HSEsol predicts that Zr3AlN in #63 (biaxial ε∥ = +0.8%, (010) plane) has an electronic density of states near the Fermi level (within about 0.2 eV) of 0.397 states/eV per atom.